First-principles data

1. bare W(110) slab, reaction Hf(NMe2)4 → C8H23HfN4* + H* (by C-H scission; Hf(NMe2)4 = tetrakis(dimethylamido)hafnium) at a full inhibitor layer of methanesulfonic acid (bound by MeSO3H → CH3SO3* + ½ H2; 6.1 per nm²), less one molecule per cell,, surface cell area 1.48 nm², p = 10 Pa: transition-state theory on r2SCAN+rVV10 (remark: not checked against measurements; a lower path may exist; an unconfirmed saddle; the inhibitors move aside, over an unknown barrier; with estimated vibrations) log10 of the fraction of impinging molecules that react at 250 °C -18.2
2. the gas-phase silylation In(CH3)3 + SiH4 → In(SiH3)(CH3)2 + CH4: transition-state theory with Eckart tunneling on ωB97M-V//ωB97X-D3(BJ) (remark: not checked against measurements) high-pressure-limit log₁₀(reaction efficiency per collision) at 100 °C -25.0, high-pressure-limit log₁₀(reaction efficiency per collision) at 200 °C -20.7, high-pressure-limit log₁₀(reaction efficiency per collision) at 300 °C -17.8, high-pressure-limit log₁₀(reaction efficiency per collision) at 400 °C -15.7
3. exchange reaction MoI<sub>4</sub>(g) + Si<sub>2</sub>H<sub>6</sub>(g) → MoHI<sub>3</sub>(g) + SiH<sub>3</sub>SiH<sub>2</sub>I(g): transition-state theory with Eckart tunneling on ωB97M-V//ωB97X-D3(BJ) (ωB97X-V for some structures) (remark: not checked against measurements) high-pressure-limit log₁₀(reaction efficiency per collision) at 100 °C -15.1, high-pressure-limit log₁₀(reaction efficiency per collision) at 200 °C -13.0, high-pressure-limit log₁₀(reaction efficiency per collision) at 300 °C -11.5, high-pressure-limit log₁₀(reaction efficiency per collision) at 400 °C -10.5
4. amorphous Si<sub>3</sub>N<sub>4</sub> with 4.3 NH<sub>2</sub> and 4.3 NH per 100 Å² of surface, reaction N-H* + MoCl5 → N-MoCl4* + HCl at a full inhibitor layer of dichlorodimethylsilane (bound by SiMe2Cl2 + H* → SiC2H6Cl* + HCl; 2.6 per nm²), surface cell area 1.16 nm², p = 10 Pa: transition-state theory on optB88-vdW//r2SCAN+rVV10 (remark: not checked against measurements; from a constrained structure, not a true saddle; its edge-sharing tetrahedra may be unusually reactive; one patch of a glass that a learned potential made; the slab has a lower form; with estimated vibrations) log10 of the fraction of impinging molecules that react at 400 °C -8.7
5. clean (100) surface of TiN, reaction RuO4 → RuO3* + O* at a full inhibitor layer of pyridine (bound by pyridine → C5H4N* + ½ H2; 4.5 per nm²), surface cell area 1.78 nm², p = 10 Pa: transition-state theory on r2SCAN+rVV10 (remark: not checked against measurements; from a constrained structure, not a true saddle; its electronic state is in doubt; with estimated vibrations) log10 of the fraction of impinging molecules that react at 250 °C 0.0
6. vapor-phase SiH₂ insertion into a bond of RhCl(PF₃)₂ producing Rh(SiH₂Cl)(PF₃)₂: transition-state theory with Eckart tunneling on ωB97M-V//ωB97X-D3(BJ) (remark: this method missed its lab check on rates; in ωB97M-V at 300 °C it's limited by collisions, so only an upper bound; overstated, as the saddle lies below the reactants; may be far slower at low pressure) high-pressure-limit log₁₀(reaction efficiency per collision) at 100 °C 0.0, high-pressure-limit log₁₀(reaction efficiency per collision) at 200 °C 0.0, high-pressure-limit log₁₀(reaction efficiency per collision) at 300 °C 0.0, high-pressure-limit log₁₀(reaction efficiency per collision) at 400 °C 0.0
7. exchange reaction RhCl(CO)<sub>2</sub>(g) + AlH<sub>3</sub>(g) → RhH(CO)<sub>2</sub>(g) + AlH<sub>2</sub>Cl(g): transition-state theory with Eckart tunneling on ωB97M-V//ωB97X-D3(BJ) (remark: not checked against measurements; in ωB97M-V at 300 °C it's limited by collisions, so only an upper bound; overstated, as the saddle lies below the reactants; the pair may be trapped as a complex) high-pressure-limit log₁₀(reaction efficiency per collision) at 100 °C 0.0, high-pressure-limit log₁₀(reaction efficiency per collision) at 200 °C 0.0, high-pressure-limit log₁₀(reaction efficiency per collision) at 300 °C 0.0, high-pressure-limit log₁₀(reaction efficiency per collision) at 400 °C 0.0
8. 4H-SiC(0001) with each outermost Si atom capped by a single OH, reaction O-H* + Hf(NMe2)4 → O-Hf(NMe2)3* + HNMe2 (with further changes of bonds; Hf(NMe2)4 = tetrakis(dimethylamido)hafnium), surface cell area 0.98 nm², p = 10 Pa: transition-state theory on rev-vdW-DF2//r2SCAN+rVV10 (remark: this method missed its lab check on sticking probabilities; no saddle was found; on the hexagonally stacked one of this polytype's two terraces) log10 of the fraction of impinging molecules that react at 250 °C -3.1
9. bare Mo(110) slab, reaction Mo(PhEt)2 → C16H19Mo* + H* (by C-H scission; Mo(PhEt)2 = bis(ethylbenzene)molybdenum) at a full inhibitor layer of aniline (bound by aniline → C6H6N* + ½ H2; 2.6 per nm²), surface cell area 1.54 nm², p = 10 Pa: transition-state theory on r2SCAN+rVV10 (remark: not checked against measurements; a spectator ligand has slipped on or left its metal; a structure isn't fully relaxed; an unconfirmed saddle; the inhibitors move aside, over an unknown barrier; with estimated vibrations) log10 of the fraction of impinging molecules that react at 250 °C -21.7
10. gas-phase reaction Ru(chd)(CO)2 + HOSiH2OSiH2OH → RuH(OSiH2OSiH2OH)(chd)(CO)2, second reactant: a molecular model of a pair of neighbouring silanols; surface modeled: silica; chd: 1,3-cyclohexadiene: transition-state theory with Eckart tunneling on ωB97M-V//ωB97X-D3(BJ) (remark: not checked against measurements; a proton relay through the neighboring OH wasn't searched, and can be far lower) high-pressure-limit log₁₀(reaction efficiency per collision) at 100 °C -15.6, high-pressure-limit log₁₀(reaction efficiency per collision) at 200 °C -13.9, high-pressure-limit log₁₀(reaction efficiency per collision) at 300 °C -12.8, high-pressure-limit log₁₀(reaction efficiency per collision) at 400 °C -12.0
11. exchange reaction TiCl<sub>4</sub>(g) + SiH(CH<sub>3</sub>)<sub>3</sub>(g) → TiHCl<sub>3</sub>(g) + SiCl(CH<sub>3</sub>)<sub>3</sub>(g): transition-state theory with Eckart tunneling on ωB97M-V//ωB97X-D3(BJ) (remark: not checked against measurements) high-pressure-limit log₁₀(reaction efficiency per collision) at 100 °C -18.6, high-pressure-limit log₁₀(reaction efficiency per collision) at 200 °C -15.7, high-pressure-limit log₁₀(reaction efficiency per collision) at 300 °C -13.8, high-pressure-limit log₁₀(reaction efficiency per collision) at 400 °C -12.4
12. W native oxide, modeled as a-WO<sub>3</sub> with 4.1 OH/nm², reaction O-H* + Si(nPr)(OMe)3 → O-Si(nPr)(OMe)2* + MeOH (Si(nPr)(OMe)3 = trimethoxy(propyl)silane), surface cell area 1.46 nm², p = 10 Pa: transition-state theory on rev-vdW-DF2//r2SCAN+rVV10 (remark: this method missed its lab check on sticking probabilities; a higher saddle may lie on the way; an upper limit; no saddle was found; one patch of a glass that a learned potential made) log10 of the fraction of impinging molecules that react at 250 °C 0.0
13. the gas-phase reaction MoO2Br2 + Si(OCH3)(OSiH3)3 → MoO2(CH3O)Br + SiBr(OSiH3)3, second reactant: a molecular model of a methoxy group; surface modeled: silica: transition-state theory with Eckart tunneling on ωB97M-V//ωB97X-D3(BJ) (remark: not checked against measurements; part of the path wasn't followed, so the barrier may be higher) high-pressure-limit log₁₀(reaction efficiency per collision) at 100 °C -17.7, high-pressure-limit log₁₀(reaction efficiency per collision) at 200 °C -15.7, high-pressure-limit log₁₀(reaction efficiency per collision) at 300 °C -14.3, high-pressure-limit log₁₀(reaction efficiency per collision) at 400 °C -13.3
14. Si(100)-(2×1), with one OH and one H on each dimer, and every OH on the same side of the row, reaction O-[C3H9Si]* + Ru(EtCp)2 → O-Ru(EtCp)* + [C3H9Si]EtCp (Ru(EtCp)2 = bis(ethylcyclopentadienyl)ruthenium) at a full inhibitor layer of (dimethylamino)trimethylsilane (bound by SiMe3(NMe2) + H* → SiC3H9* + C2H7N; 3.4 per nm²), 1.18 nm² cell, gas at 10 Pa: transition-state theory on r2SCAN+rVV10 (remark: not checked against measurements; from a constrained structure, not a true saddle; with estimated vibrations) log10 of the fraction of impinging molecules that react at 250 °C -67.7
15. protonolysis channel of the gas-phase WF₆ + (CH₃)₂NNH₂ reaction leading to W(CH₃N(CH₃)NH)F₅ + HF: transition-state theory with Eckart tunneling on ωB97M-V//ωB97X-D3(BJ) (remark: this method missed its lab check on rates) high-pressure-limit log₁₀(reaction efficiency per collision) at 100 °C -15.4, high-pressure-limit log₁₀(reaction efficiency per collision) at 200 °C -13.5, high-pressure-limit log₁₀(reaction efficiency per collision) at 300 °C -12.2, high-pressure-limit log₁₀(reaction efficiency per collision) at 400 °C -11.3
16. gas-phase reaction Ru(dmbd)(CO)2 + Si(NH2)4 → RuH(NHSi(NH2)3)(dmbd)(CO)2, second reactant: a molecular model of an amino group; surface modeled: silicon nitride; dmbd: 2,3-dimethylbutadiene: transition-state theory with Eckart tunneling on ωB97M-V//ωB97X-D3(BJ) (remark: not checked against measurements; the pair has a much lower bound form, so the molecule may stay on the site instead; part of the path wasn't followed, so the barrier may be higher) high-pressure-limit log₁₀(reaction efficiency per collision) at 100 °C -16.0, high-pressure-limit log₁₀(reaction efficiency per collision) at 200 °C -14.0, high-pressure-limit log₁₀(reaction efficiency per collision) at 300 °C -12.7, high-pressure-limit log₁₀(reaction efficiency per collision) at 400 °C -11.7